Simulation summary

crystal	method	ΔGr at 298 K and 1 bar [kJ/mol]	ΔGr at 500 K and 1 bar [kJ/mol]	ΔGr at 700 K and 1 bar [kJ/mol]
the gas-phase reaction [In(CF3)3]2 → 2 In(CF3)3	ωB97M-V//PBE0-D3(BJ)	24	-19	-61